DFT results

With PBEsol, we obtain for CaGeTe2 (R-3m, No. 166) (P = 2 GPa) a static εr of 34.6.
With r²SCAN, we obtain for M'-TaYO4 (P2/c, No. 13) a static εr of 15.8.
With PBEsol, we obtain for α-BeO ([1-100]–[11-20] shear strain: +2.25%) a static εr of 7.1. When unstrained BeO (P63mc) is measured, the static permittivity is 6.5 (298 K).
With PBEsol, we obtain for HfScYMgO6 (R3, No. 146) (ε_biax = -2.4% in the (0001) plane) a static εr of 15.6.
With PBEsol, we obtain for SnK2F6 (P-31m, No. 162) a static εr of 5.2.
Calculations on NaGaIn2Cl6 (R-3) with PBEsol yield a static εr of 18.3.
Calculations on Sr2NF (Fd-3m, No. 227) with PBEsol yield a static εr of 25.0.
Calculations on Al2SrTe4 (P4/nbm, No. 125) (ε_biax = -1% in the (110) plane) with r²SCAN yield a static εr of 10.3.